Within r2SCAN+U, Sm₂CoPdO₆ (P2₁/c, #14) is found to have a Bader partial charge averaged over Sm sites of 2.21 e, a Bader partial charge averaged over Co sites of 1.43 e, a Bader partial charge averaged over Pd sites of 1.39 e and a Bader partial charge averaged over O sites of -1.21 e.

CrOF (P21/m) was studied in r2SCAN+U, where its Bader partial charge averaged over Cr sites equals 1.93 e, its Bader partial charge averaged over O sites equals -1.20 e and its Bader partial charge averaged over F sites equals -0.72 e.

Y₄Ni₃Al₁₆ (P4/mmm, #123) was studied in r2SCAN, where its Bader partial charge averaged over Y sites equals 1.35 e, its Bader partial charge averaged over Ni sites equals -3.06 e and its Bader partial charge averaged over Al sites equals 0.24 e.

Within r2SCAN, Y₂MgIr₃Ga₄ (P4̄m2, #115) is found to have a Bader partial charge averaged over Y sites of 1.80 e, a Bader partial charge averaged over Mg sites of 1.56 e, a Bader partial charge averaged over Ir sites of -1.76 e and a Bader partial charge averaged over Ga sites of 0.03 e.